DFT results

| compound | space group | system | method | remark | result |
|---|---|---|---|---|---|
| clean Mo(110) | - | C atom (bonded to 3 H and C; one of 3 alike) of intact adsorbed tBuCOOH, coverage 0.89 per nm² | PBEsol ΔSCF on r²SCAN+rVV10 geometries | its lab check passed, but had no case like this | binding energy Eb of the carbon 1s level with respect to the Fermi energy after calibration to one experimental line 284.48 eV |
| MgO (magnesium oxide) | - | Re_Mg defect | DD-RSH-CAM | - | nearest-neighbor Re-O distance (charge state +5) 1.84 Å; off-center distance of the Re dopant, charge state +5 0.00 Å; nearest-neighbor Re-O distance (charge state +4) 1.84 Å; off-center distance of the Re dopant, charge state +4 0.00 Å; nearest-neighbor Re-O distance (charge state +3) 1.93 Å; off-center distance of the Re dopant, charge state +3 0.01 Å |
| Ti at the fcc Cu Σ27(115)[1-10] symmetric tilt grain boundary | - | substituting for Cu 0.3 Å from the boundary plane, one solute atom per 1.00 nm² | DFT (r2SCAN) | this method missed its lab check | segregation energy relative to a substitutional site in bulk Cu (negative = favorable segregation) 0.02 eV |
| low-density a-InGaZnO4 (ρ = 5.53 g/cm³) | - | Ga atom (neighbours O at 1.84, 1.85 and 1.86 Å; nearest metal Zn at 3.15 Å; 1.89 Å from the defect) with the most spin in its sphere at an O vacancy (charge +1; the missing O was bonded to 2 In and 1 Ga; nearest metals Ga at 1.9 Å, In at 1.9 Å, In at 2.5 Å, Zn at 3.2 Å and In at 3.5 Å) | HSE06 on r²SCAN geometries | not checked against measurements; a learned potential made the glass; this method's Ga and In couplings were 30 to 70% too small in two measured radicals; the isotropic part lacks core polarization; this form is never the stable one in HSE06 | isotropic ⁶⁹Ga hyperfine interaction A_iso 1004 MHz; ⁶⁹Ga principal hyperfine coupling (smallest in magnitude) 952 MHz; principal ⁶⁹Ga HFCC (middle in magnitude) 957 MHz; largest-magnitude principal component of the gallium-69 hyperfine interaction 1103 MHz |
| gaseous [In(OtBu)3]2 | - | - | PBE0-D3(BJ) | - | μ 1.32 D; ε_HOMO -7.10 eV; theoretical HOMO–LUMO gap 5.94 eV; ZPVE 1980.1 kJ mol⁻¹; absolute entropy at 298 K (standard state) 1051 J/(mol K); wavenumber of the strongest IR-active mode in the harmonic approximation 1223 cm⁻¹ |
| unsupported 6-cation-layer ZrO2 (011) slab cleaved from the monoclinic P21/c phase | - | bare | r²SCAN+rVV10 | not checked against measurements | mean bond length of surface oxygen with 2 cation neighbours 1.98 Å; mean net Bader charge of surface O coordinated to 2 metal atoms -1.21 e; mean bond length of surface oxygen with 3 cation neighbours 2.13 Å; mean net Bader charge of surface O coordinated to 3 metal atoms -1.33 e |
| Li2PtGa | F-43m | - | PBEsol + Boltzmann transport | the same calculation in r2SCAN missed its lab check | resistivity due to electron-phonon scattering at 295 K 8.26 micro-ohm cm; resistivity due to electron-phonon scattering at 373 K 10.7 micro-ohm cm; resistivity due to electron-phonon scattering at 673 K 19.6 micro-ohm cm |
| gaseous Ni(C4H7N2O2)2 (C4H7N2O2 has SMILES CC(=N[O-])C(C)=NO) | - | from the crystal with space group C2/c | rev-vdW-DF2 | - | molecular dipole moment 0.00 D; minimum harmonic wave number 12 cm⁻¹; average nickel–nitrogen bond length 1.873 Å |
| polar orthorhombic (Pca21) Hf0.5Zr0.5O2 with La on 6.25% of the cation sites and compensating vacancies on 1.56% of the O sites | - | (111) film at +2% biaxial strain, one quasi-random Hf15Zr15La2O63 cell, single domain, axis 1 the long one and 3 along the polarization as counted from fluorite | DFT (r2SCAN) | not checked against measurements | piezoelectric stress coefficient e33 -1.60 C m⁻²; piezoelectric stress coefficient e31 -3.47 C m⁻²; piezoelectric stress coefficient e32 -2.44 C m⁻²; piezoelectric stress coefficient e15 -0.55 C m⁻²; piezoelectric stress coefficient e24 0.61 C m⁻² |
| a free-standing (011) film of 8 cation layers cut from antipolar orthorhombic (Pbca) Hf0.5Zr0.5O2 | - | indexed on a 10.0 × 5.2 × 5.1 Å cell, Hf and Zr in alternate planes, bare | r²SCAN+rVV10 | not checked against measurements; the k-mesh can miss a band edge | electron affinity Eea of the termination with the higher vacuum energy, using the bulk conduction band edge 2.47 eV; electron affinity E_vac − EC (bulk EC, lower of the two faces' vacuum levels) 2.42 eV |
| a single W adatom on bare RuAl(110) | - | - | transition-state theory on RPBE with rev-vdW-DF2's prefactor | the same calculation in r2SCAN+rVV10 missed its lab check on barriers | hop frequency per pathway in the easiest direction at 25 °C 6.1e-15 s⁻¹; hop frequency per pathway in the easiest direction at 100 °C 1.4e-09 s⁻¹; hop frequency per pathway in the easiest direction at 250 °C 0.0017 s⁻¹; hop frequency per pathway in the easiest direction at 400 °C 4.2 s⁻¹ |
| TiIrSi | Pnma, No. 62 | r2SCAN structure, axes b < a < c | PBEsol + Boltzmann transport with a constant mean free path | not checked against measurements | [ρ(B) − ρ(0)]/ρ(0) (orbital, B ⊥ J, mean of three axes, Bλ = 100 T nm) 1.1 %; [ρ(B) − ρ(0)]/ρ(0) (orbital, B ⊥ J, mean of three axes, Bλ = 1000 T nm) 40 %; orbital magnetoresistance with field parallel to current (average of three axes, B times mean free path = 100 T nm) 0.70 %; orbital magnetoresistance with field parallel to current (average of three axes, B times mean free path = 1000 T nm) 20 % |
| gas-phase dissociative electron capture by [AlBr3(py)] producing [AlBr3]⁻ and neutral pyridine | - | py: pyridine | B2GP-PLYP-D3(BJ)//ωB97X-D3(BJ) | not checked against measurements | 0 K thermochemical limit for the reaction 0.27 eV |
| atomic H adsorbed on Mo/Si-terminated tetragonal MoSi2(110) | - | - | optB88-vdW//rev-vdW-DF2 | the same calculation in rev-vdW-DF2 missed its lab check | formation energy relative to H2(g) -0.22 eV |
| decomposition of adsorbed BH2N(C(CH3)(NCH3))(CH3) to adsorbed N,N'-dimethylacetamidinate and adsorbed BH2 over Ir(111) | - | Me-amd: N,N'-dimethylacetamidinate | r²SCAN+rVV10//rev-vdW-DF2 | the same calculation in rev-vdW-DF2 missed its lab check; a bond is so stretched that an adsorbate may be little more than its pieces; only an estimate, as no saddle converged; further bonds break past the saddle | reaction barrier measured from the adsorbed reactant 0.77 eV |
| 2×1-reconstructed Si(001), otherwise H-terminated | - | reaction SiH3CH3(g) → SiH3* + CH3* (dissociative adsorption) at the two atoms of one dimer (bare Si and bare Si), 2.36 nm² cell | transition-state theory on HSE06-D3(BJ)//r²SCAN+rVV10 | r2SCAN+rVV10 missed its lab check on barriers | log10 k_ads→TS (k in s⁻¹) at 800 °C 6.6; log10 k_ads→TS (k in s⁻¹) at 1000 °C 7.5 |